{"compound": "Ir3RuO8", "space_group": "Immm", "method": "DFT (PBEsol)", "electronic density of states near the Fermi level (within about 0.4 eV) [states/eV per atom]": 0.465}